Calculated properties

formula, system, method, remark, "free-surface segregation energy of an interstitial solute in bulk tungsten (W), solute at its post-cleavage position without relocation (negative if favourable) [eV]"
N at the Σ9 symmetric tilt boundary with GB plane (114) and tilt axis [1-10] in bcc W, one solute atom per 0.85 nm², r2SCAN, not checked against measurements, -3.28